Computed values

* Sr2Sc2CAs2 (P-6m2), P substituting for C, 1 in 4: LDA electronic DOS in a window of about ±0.4 eV centered on the Fermi energy 0.369 states/eV per atom
* BiTl$_{2}$AsCl$_{8}$ (Immm): AM05 hole effective mass (harmonic mean over directions) 0.580 m_e